* MgO, B_Mg–Ti_Mg center, charge -1, spin 1, about Cs symmetry, nucleus: Mg with 6 O at 1.96 to 2.14 Å, 6.64 Å from the atom with the most spin: r²SCAN on HSE06 geometries ²⁵Mg quadrupolar coupling constant CQ -9.39 MHz, Voronoi spin population of the atom 0.004 electrons